TiNiSi2 (P4/nmm), (101) surface, 9.8 Å film
functional: vdW-DF3-opt1
density of states within about 0.2 eV of the Fermi energy: 0.693 states/eV per atom

(010) monoclinic GaMg2Ge surface (P2_1/m), 7.9 Å thick
functional: LDA
remark: doubtful: it includes the strain energy of another functional's geometry
surface energy γ: 0.94 J/m2

(101) tetragonal Bi2IrSc4 surface (I4/mcm), 12.3 Å thick
functional: SOGGA
density of states within about 0.2 eV of the Fermi energy: 0.696 states/eV per atom

Cs2NaTiCl6 (Fm-3m)
functional: PBEsol
single-crystal elastic constant C44: 11.00 GPa
max. atomic spin moment ms: 0.836 μB
isotropic Poisson ratio (VRH): 0.265
isotropic aggregate VP: 3.460 km s⁻¹
isotropic aggregate VS: 1.958 km s⁻¹
Debye characteristic temperature from elastic data: 215.3 K

Pd2MgAl (P4/mmm)
functional: HSE06
theoretical energy band gap: 0.00 eV

wurtzite SiGe (P63mc)
functional: vdW-DF3-opt1
volume per atom: 21.2 Å³/atom

rhombohedral CrTi4N5 (R-3m), neutral vacant Cr site, supercell size: 40 atoms
functional: PBEsol
density of states within about 0.4 eV of the Fermi energy: 0.409 states/eV per atom
DOS spin polarization near EF: 0.34 %
cell spin magnetic moment: 5.133 μB
max. atomic spin moment ms: 1.739 μB

trigonal Al3CuNiPdY3 (P3), neutral Pd-on-Al antisite, supercell size: 27 atoms
functional: HSE12
density of states within about 0.4 eV of the Fermi energy: 0.488 states/eV per atom

orthorhombic SnPb4S3Se2 (Imm2), Bi incorporated on the Pb sublattice (site 4 of 4), 1 of 12 replaced
functional: HSE06
substitution energy: 1.15 eV

(110) tetragonal Mg4Sr surface (I4/m), 20.3 Å thick
functional: HISS
density of states within about 0.2 eV of the Fermi energy: 0.529 states/eV per atom

(10-10) rhombohedral K2HF surface (R-3m), 6.7 Å thick
functional: PBEsol
surface energy γ: 0.45 J/m2

hexagonal AlZn3Ca2 (P6_3/mmc), Au incorporated on the Zn sublattice, 1 of 18 replaced
functional: r2SCAN+SOC
density of states within about 0.4 eV of the Fermi energy: 0.370 states/eV per atom

(11-20) rhombohedral MgB surface (R-3m), 4.7 Å thick
functional: r²SCAN
work function φ: 3.83 eV

cubic IrCo3Rh4Mn4Si4 (P-43m)
functional: r²SCAN
volume per atom: 12.5 Å³/atom

rhombohedral Cu3Ni3S8 (R-3m), neutral Ni self-interstitial, 28-atom cell, μi = μi(pure element)
functional: PET-OMat-S (machine-learned potential)
E_form: -0.12 eV

orthorhombic Ru6NbTa2Ti3 (Fmm2), Hf incorporated on the Ti sublattice (site 3 of 3), 1 of 6 replaced
functional: PET-OMat-S (machine-learned potential)
substitution energy: 0.06 eV

(10-10) hexagonal RuSc6Ge2 surface (P-62m), 18.7 Å thick
functional: PBEsol
work function φ: 3.10 eV

hexagonal Cu3Co11 (P-6m2)
functional: PBEsol
density of states within about 0.4 eV of the Fermi energy: 0.969 states/eV per atom
DOS spin polarization near EF: -47.35 %
GH: 92.88 GPa
Hill-averaged Young's modulus: 244.5 GPa
single-crystal elastic constant C11: 365.4 GPa
single-crystal elastic constant C12: 196.1 GPa

rhombohedral Pd3RhTe6 (R3)
functional: r²SCAN
remark: doubtful: it relaxed to a cell whose proportions differ from the given one's by over 8%
density of states within about 0.4 eV of the Fermi energy: 0.541 states/eV per atom

BaAgGa6 (P4/mmm), neutral Ba vacancy, 32-atom cell
functional: r2SCAN+D3(BJ)
remark: doubtful: the average over energy may be far from the value at the Fermi level itself, and can even change the other way
density of states within about 0.4 eV of the Fermi energy: 0.287 states/eV per atom

hexagonal lithium chloride (LiCl) (P6_3/mmc), (10-10) face, 12.3 Å thick
functional: HSE06
electron affinity: 1.52 eV

(010) monoclinic InSb3Se6 surface (P2_1/m), 8.2 Å thick
functional: r²SCAN
theoretical energy band gap: 1.24 eV

monoclinic ruthenium oxide (RuO2) (C2/m), Cl incorporated on the O sublattice (site 1 of 3), 1 of 24 replaced
functional: PBEsol
density of states within about 0.4 eV of the Fermi energy: 0.622 states/eV per atom

rhombohedral SnRe3S4Te4 (R3m), P incorporated on the S sublattice (next to 3 Re), 1 of 16 replaced
functional: HSE06
remark: doubtful: it includes the strain energy of another functional's geometry
substitution energy: 0.66 eV

orthorhombic PdTe4 (Pmna), P incorporated on the Te sublattice (4-fold site), 1 of 32 replaced
functional: r2SCAN+D3(BJ)
substitution energy: 0.57 eV

rhombohedral MoBi6O12 (R-3), Ge incorporated on the Bi sublattice, 1 of 18 replaced
functional: r²SCAN
substitution energy: -0.16 eV

(110) cubic ZnBa surface (Pm-3m), 5.6 Å thick
functional: r²SCAN
mean distance to the closest neighbouring atom: 3.253 Å
slab thickness d between the centres of the outermost atoms: 3.047 Å
smallest interatomic separation: 3.253 Å

rhombohedral Co3ZrB2 (R-3m), Ta incorporated on the Zr sublattice (site 1 of 2), 1 of 6 replaced
functional: PBEsol
density of states within about 0.4 eV of the Fermi energy: 0.553 states/eV per atom

CaHf4S8 (R-3m), Nb substituting for Hf (site 1 of 2), 1 in 8
functional: PBEsol
density of states within about 0.4 eV of the Fermi energy: 0.310 states/eV per atom

orthorhombic CuCo3Nb2 (Ama2)
functional: PBEsol
volume per atom: 12.5 Å³/atom

(101) tetragonal Ga2Ni2Sr surface (I4/mmm), 11.5 Å thick
functional: LDA
work function φ: 4.32 eV

rhombohedral Sn2Sr3GeF18 (R32)
functional: GAM
formation energy referenced to the P312 phases of SrSnF6 and SrGeF6: 2.193 meV atom⁻¹